{"compound": "tetragonal Mg2HgBN3", "space_group": "I4/mmm, tetragonal", "method": "PET-OMAD-S (machine-learned potential)", "lowest optical phonon frequency at Γ (imaginary shown as negative) [1/cm]": 52.46}
{"compound": "tetragonal CaCoNiGe2", "space_group": "I-4m2, tetragonal", "system": "-2% (001) biaxial strain", "method": "HSE06 hybrid DFT", "density of states within about 0.2 eV of the Fermi energy [states/eV per atom]": 0.370, "spin polarization ratio near the Fermi energy [%]": 9.90, "largest single-site spin moment (m_max) [Bohr magnetons]": 1.556}
{"compound": "VCo3", "space_group": "P63/mmc", "system": "+3% biaxial strain in the (0001) plane", "method": "PET-OMat-S (machine-learned potential)", "total energy per atom referenced to zero strain [meV per atom]": 26.61, "direction-averaged in-plane stress σip (positive for tension) [GPa]": 12.13}
{"compound": "CdAuGa", "space_group": "Pnma", "method": "r2SCAN meta-GGA", "density of states within about 0.4 eV of the Fermi energy [states/eV per atom]": 0.289}
{"compound": "monoclinic NiBiF5", "space_group": "C2/c, monoclinic", "system": "up-up-down-down antiferromagnetic order", "method": "r2SCAN meta-GGA", "largest single-site spin moment (m_max) [Bohr magnetons]": 1.758, "magnetic energy difference E − E(FM start) [meV per Ni atom]": -9.482}
{"compound": "monoclinic Sc3AlN4", "space_group": "P2/m, monoclinic", "system": "+1.5% (100) biaxial strain", "method": "PET-OMAD-S (machine-learned potential)", "volume per atom [Å³ per atom]": 10.7}
{"compound": "trigonal In2B2P3As", "space_group": "P3m1, trigonal", "method": "DFT-LDA", "volume per atom [Å³ per atom]": 16.6}
{"compound": "tetragonal C2ZnN2", "space_group": "I-42d, tetragonal", "system": "P = 12 GPa", "method": "PET-OMat-S+D3(BJ) (machine-learned potential)", "volume per atom [Å³ per atom]": 12.5}
{"compound": "cubic La2FeTiSe6", "space_group": "Fm-3m, cubic", "method": "MACE-MPA-0 (machine-learned potential)", "formation energy per atom [eV/atom]": -1.11}
{"compound": "tetragonal Cr2MoAg12", "space_group": "I4/m, tetragonal", "method": "r2SCAN meta-GGA", "remark": "doubtful", "volume per atom [Å³ per atom]": 17.3}
{"compound": "tetragonal Y6CuAuAl4", "space_group": "I4/mmm, tetragonal", "method": "DFT (PBEsol)", "remark": "without LO-TO splitting", "ω_max(Γ) [1/cm]": 271}
{"compound": "monoclinic Sc2AlGaN4", "space_group": "Pm, monoclinic", "method": "DFT (PBEsol)", "volume per atom [Å³ per atom]": 12.3}